RPBE//r2SCAN+rVV10 predicts that the etch step (*N)2SiF2 + H2(g) → (*N)SiHF2 + *NH (H2 breaking the Si-N back bond; once the site has reacted with 1 HF; the site also has a dative bond to *NH2) on β-Si3N4(0001) passivated by 6.0 NH2 and 6.0 NH per nm² (surface area of 1.50 nm² per cell) (remark: not checked against measurements) has an adsorption energy before reaction (negative if bound) of 0.01 eV.

a collision-limit estimate on r2SCAN-D4//PBE0-D3(BJ) predicts that the gas-phase reaction Si(NMe2)4 → Si(NMe2)3 + NMe2 (remark: not checked against measurements) has an upper bound on log10(k∞/s⁻¹) at 200 °C of -19.5, an upper bound on log10(k∞/s⁻¹) at 300 °C of -12.4 and an upper bound on log10(k∞/s⁻¹) at 400 °C of -7.4.

r2SCAN molecular dynamics predicts that the recoil ejection of Cl from the surface of Si0.5Ge0.5(100)-(2×1), with one H on each dimer atom, then modified (added HCl: 1.6 per nm²) (kick along the outward normal to the Cl atom, which has 1 Cl-Si bond to the surface and is outermost, 1.22 nm² cell at 0 K, one trajectory after a recoil of 4.934 eV) has a normal kinetic energy of the Cl atom at 10.24 fs of 4.03 eV, a normal kinetic energy of the Cl atom at 22.65 fs of 2.74 eV, a normal kinetic energy of the Cl atom at 38.05 fs of 1.69 eV, a normal kinetic energy of the Cl atom at 55.65 fs of 1.03 eV and a normal kinetic energy of the Cl atom at 77.65 fs of 0.71 eV.

r2SCAN-D4//ωB97X-D3(BJ) gives gaseous RhF2(NH2) (name: amidodifluororhodium) (remark: not checked against measurements; a ground state's spin is unsure) a vertical IE of 9.61 eV, an adiabatic IE of 9.39 eV, an electron affinity at the fixed neutral geometry of 1.87 eV and an AEA of 2.36 eV.

harmonic transition-state theory on RPBE//rev-vdW-DF2 predicts that the reaction SiH3Cl* → SiH2Cl* + H* on Si-terminated hexagonal MoSi2(10-11) (remark: the saddle is mainly another motion than the bond's breaking; further bonds break past the saddle; the reactant is unbound in this method, so this means little) has a log10 of the forward rate constant in s⁻¹ at 200 °C of 8.4, a log10 of the forward rate constant in s⁻¹ at 300 °C of 9.0 and a log10 of the forward rate constant in s⁻¹ at 400 °C of 9.5.

ωB97X-D3(BJ) gives gaseous IrHCl2 a total dipole moment of 0.20 D.

CCSD(T)//PBE0-D3(BJ) gives the gas-phase reaction B(NEt2)3 → B(NHEt)(NEt2)2 + C2H4 (remark: not checked against measurements) a ΔH^‡(298 K), single step of 293.1 kJ mol⁻¹.

r2SCAN (VASP) gives substitutional Sb solute on the P site at a coherent (111) twin boundary in indium phosphide (F-43m, #216) (ortho-twin, in the 0 charge state) a defect relaxation volume away from the fault, in the bulk-like region of 15.5 Å³.

optB88-vdW//rev-vdW-DF2 predicts that Al(MeCp)I adsorbed on Al/Sc-terminated Al3Sc(111) (remark: the same calculation in rev-vdW-DF2 missed its lab check; an adsorbate has partly split) has a formation energy ΔE_f with respect to solid aluminum and gaseous CH4, HI and H2 of 3.48 eV.

HSE06 on r2SCAN geometries predicts that an O atom (bonded to 1 In and 2 Ga at 1.80 to 2.11 Å) in amorphous indium gallium zinc oxide with an atomic ratio of In:Ga:Zn = 3:1:1 (defect-free, melt-quenched sample 3) (remark: such values missed their lab check; a learned potential made the glass) has a ¹⁷O quadrupolar coupling constant C_Q of 4.20 MHz.

LDA gives polar orthorhombic (Pca21) HfO2 with Ba on 3.12% of the cation sites and compensating vacancies on 1.56% of the O sites ((111) film, biaxial strain ε = 0%, one Hf31BaO63 quasirandom cell, lowest-lying unconstrained +P to −P path found, 32 f.u.) (remark: not checked against measurements) an energy barrier for polarization reversal of 50.6 meV per formula unit.

transition-state theory on rev-vdW-DF2//r2SCAN+rVV10 predicts that the reaction Ru(EtCp)(dmpd) → Ru(EtCp)* + dmpd* (Ru(EtCp)(dmpd) = (2,4-dimethylpentadienyl)(ethylcyclopentadienyl)ruthenium) on bare Cu(111) (0.88 nm² cell, gas at 10 Pa) (remark: this method missed its lab check on sticking probabilities; a higher saddle may lie on the way; a structure isn't fully relaxed; crowded by its periodic images; the product can fall back, so it assumes a further step that takes 1 s; the saddle covers only part of the step; with estimated vibrations) has a log10 of the net turnover frequency in s⁻¹ at 150 °C, neglecting competing reactions of -16.2, a log10 of the net turnover frequency in s⁻¹ at 250 °C, neglecting competing reactions of -15.9, a log10 of the net turnover frequency in s⁻¹ at 350 °C, neglecting competing reactions of -15.6 and a log10 of the net turnover frequency in s⁻¹ at 450 °C, neglecting competing reactions of -15.4.